Computed values

## CsNaTiO3 [Cmcm]
r2SCAN+rVV10 results
formation energy per atom: -2.70 eV per atom

## NaLi2BeAlS4 [Cc]
r2SCANh results
net spin moment: 0.00 μ_B/atom

## NaReN2 [P-6m2]
r²SCAN results
atomic volume: 10.5 Å^3/atom

## Cs2MoO2F4 [I4/mmm]
r2SCAN+rVV10 results
D_calc: 4.29 g cm⁻³
cohesive energy (E_coh): 4.56 eV per atom

## Ba2FeTiO6 [R-3m]
r2SCAN+U results
atomic volume: 13.4 Å^3/atom

## TiVCrB2 [P42/mnm]
r²SCAN results
incompressibility: 258 GPa

## Ca2Ag3Al14 [R3m]
r²SCAN results
D_calc: 3.75 g cm⁻³
cohesive energy (E_coh): 3.42 eV per atom
DOS at the Fermi level: 0.419 per eV per atom

## AgMnO2 [C2/m]
GGA-PBE results
formation energy per atom: -1.11 eV per atom

## CeNi3Cd2 [R3m]
r²SCAN results
formation energy per atom: -0.17 eV per atom

## Tl2AgScF6 [Fm-3m]
r²SCAN results
atomic volume: 17.1 Å^3/atom

## KPO3 [Pbcm]
r²SCAN results
calculated band gap: 6.20 eV

## RbTlCa2F6 [Fm-3m]
the Bethe-Salpeter equation (on r2SCAN's bands) results
BSE binding energy of the lowest singlet exciton: 1.617 eV
energy of the first bright exciton relative to the lowest singlet exciton: 0.000 meV
E(first non-dark singlet) − E(S1): 0.000 meV
total oscillator strength of the first bright excitonic transition: 13.32 per nm³
polarization-maximized oscillator strength of the lowest bright excitonic transition: 13.3 per nm³
E(S1) − E(T1): 1066.7 meV

## Cs2NbSbO6 [C2/m]
r²SCAN results
incompressibility: 68 GPa

## Se2S [C2]
derived from diffusion Monte Carlo on cohesion (with LDA's fixed nodes, against r2SCAN+rVV10) results
reduction in cohesive energy by diffusion Monte Carlo: 0.27 eV per atom

## Cr4ReB5 [Cmcm]
GGA-PBE results
incompressibility: 312 GPa

## KNiO2 [Pna21]
r2SCAN+U results
maximum local moment m_max: 1.80 Bohr magnetons
magnetization: 0.00 T
energy gain of the FM state over the most stable alternative spin configuration: -186 meV per magnetic atom